First-principles data

Task: estimate the DFT-HSE06 result for Ba7Fe5Ge2O20 (space group #166).
Answer: size of the largest magnetic moment inside any iron atomic sphere 3.94 μ_B and size of the largest magnetic moment inside any oxygen atomic sphere 0.12 μ_B